Computed values

Co14FeMn (space group Cmmm, orthorhombic) | r²SCAN | Mn-3d N(EF) per eV per Mn atom: 0.33 | Fe-3d N(EF) per eV per Fe atom: 0.44 | Co-3d N(EF) per eV per Co atom: 0.77
Zn2RuLa4 (space group C2/m, monoclinic) | r²SCAN | La-5d N(EF) per eV per La atom: 1.21 | La-4f N(EF) per eV per La atom: 0.12 | Ru-4d N(EF) per eV per Ru atom: 0.32 | Zn-3d N(EF) per eV per Zn atom: 0.015
Y6AsP2Se3 (space group C2/m, monoclinic) | r²SCAN | Y-4d N(EF) per eV per Y atom: 0.55 | As-4s N(EF) per eV per As atom: 0.004 | As-4p N(EF) per eV per As atom: 0.080 | P-3p N(EF) per eV per P atom: 0.059 | Se-4p N(EF) per eV per Se atom: 0.074
Sn2PtNi5 (space group I4/mmm, tetragonal) | r²SCAN | Ni-3d N(EF) per eV per Ni atom: 0.60 | Pt-5d N(EF) per eV per Pt atom: 0.25 | Sn-5s N(EF) per eV per Sn atom: 0.002 | Sn-5p N(EF) per eV per Sn atom: 0.062
Zn2Cu2Ir (space group C2/c, monoclinic) | r²SCAN | Ir-5d N(EF) per eV per Ir atom: 0.59 | Cu-3d N(EF) per eV per Cu atom: 0.14 | Zn-3d N(EF) per eV per Zn atom: 0.011
Ga3Cu2Y (space group P6/mmm, hexagonal) | r²SCAN | Y-4d N(EF) per eV per Y atom: 0.55 | Cu-3d N(EF) per eV per Cu atom: 0.073 | Ga-4s N(EF) per eV per Ga atom: 0.061 | Ga-4p N(EF) per eV per Ga atom: 0.17
Al9Co4Hf11 (space group Cmmm, orthorhombic) | r²SCAN | Hf-5d N(EF) per eV per Hf atom: 0.53 | Co-3d N(EF) per eV per Co atom: 0.35 | Al-3p N(EF) per eV per Al atom: 0.15
GaRh3Pu2 (space group R-3m, rhombohedral) | r²SCAN | Pu-6d N(EF) per eV per Pu atom: 0.28 | Pu-5f N(EF) per eV per Pu atom: 1.32 | Rh-4d N(EF) per eV per Rh atom: 0.28 | Ga-4s N(EF) per eV per Ga atom: 0.015 | Ga-4p N(EF) per eV per Ga atom: 0.16
Al11RuCa (space group C2/m, monoclinic) | r²SCAN | Ca-3d N(EF) per eV per Ca atom: 0.27 | Ru-4d N(EF) per eV per Ru atom: 0.55 | Al-3p N(EF) per eV per Al atom: 0.23
Ga4Co3Hf2 (space group Fmmm, orthorhombic) | r²SCAN | Hf-5d N(EF) per eV per Hf atom: 0.53 | Co-3d N(EF) per eV per Co atom: 0.82 | Ga-4s N(EF) per eV per Ga atom: 0.037 | Ga-4p N(EF) per eV per Ga atom: 0.24
In5Fe2Nb4 (space group P2/m, monoclinic) | r²SCAN | Nb-4d N(EF) per eV per Nb atom: 0.60 | Fe-3d N(EF) per eV per Fe atom: 0.39 | In-5s N(EF) per eV per In atom: 0.016 | In-5p N(EF) per eV per In atom: 0.12
Mg23La6Se (space group Fm-3m, cubic) | r²SCAN | La-5d N(EF) per eV per La atom: 1.68 | La-4f N(EF) per eV per La atom: 0.11 | Se-4p N(EF) per eV per Se atom: 0.037
Zn2Mg7 (space group P-3m1, trigonal) | r²SCAN | Zn-3d N(EF) per eV per Zn atom: 0.005
In2AgY2 (space group P4/mbm, tetragonal) | r²SCAN | Y-4d N(EF) per eV per Y atom: 1.02 | Ag-4d N(EF) per eV per Ag atom: 0.066 | In-5s N(EF) per eV per In atom: 0.025 | In-5p N(EF) per eV per In atom: 0.36
CrMo2W (space group F-43m, cubic) | r²SCAN | W-5d N(EF) per eV per W atom: 0.26 | Mo-4d N(EF) per eV per Mo atom: 0.34 | Cr-3d N(EF) per eV per Cr atom: 0.52
AuNiLaGe2 (space group I-4m2, tetragonal) | r²SCAN | La-5d N(EF) per eV per La atom: 0.49 | La-4f N(EF) per eV per La atom: 0.088 | Ni-3d N(EF) per eV per Ni atom: 0.70 | Au-5d N(EF) per eV per Au atom: 0.11 | Ge-4s N(EF) per eV per Ge atom: 0.041 | Ge-4p N(EF) per eV per Ge atom: 0.26
PuNp2U3N6 (space group C2/m, monoclinic) | r²SCAN | N-2p N(EF) per eV per N atom: 0.023
Ga2RhV (space group Fm-3m, cubic) | r²SCAN | V-3d N(EF) per eV per V atom: 0.73 | Rh-4d N(EF) per eV per Rh atom: 0.28 | Ga-4s N(EF) per eV per Ga atom: 0.058 | Ga-4p N(EF) per eV per Ga atom: 0.12
Al6TiSc (space group P4/mmm, tetragonal) | r²SCAN | Sc-3d N(EF) per eV per Sc atom: 0.43 | Ti-3d N(EF) per eV per Ti atom: 0.98 | Al-3p N(EF) per eV per Al atom: 0.14
Al3Ir2NiZr3 (space group P-62m, hexagonal) | r²SCAN | Zr-4d N(EF) per eV per Zr atom: 0.47 | Ni-3d N(EF) per eV per Ni atom: 0.29 | Ir-5d N(EF) per eV per Ir atom: 0.39 | Al-3p N(EF) per eV per Al atom: 0.29
ZnAu2Sr2 (space group Immm, orthorhombic) | r²SCAN | Sr-4d N(EF) per eV per Sr atom: 0.41 | Au-5d N(EF) per eV per Au atom: 0.039 | Zn-3d N(EF) per eV per Zn atom: 0.004
Rh5Ba2B4 (space group Fmmm, orthorhombic) | r²SCAN | Ba-5d N(EF) per eV per Ba atom: 0.27 | Rh-4d N(EF) per eV per Rh atom: 0.38 | B-2p N(EF) per eV per B atom: 0.46
K2CuCrSe4 (space group Fddd) | r2SCAN+rVV10 | Cu-3d N(EF) per eV per Cu atom: 0.23 | Cr-3d N(EF) per eV per Cr atom: 1.22 | Se-4p N(EF) per eV per Se atom: 0.41
Pt2Mg2Ca (space group I4/mmm, tetragonal) | r²SCAN | Ca-3d N(EF) per eV per Ca atom: 0.20 | Pt-5d N(EF) per eV per Pt atom: 0.17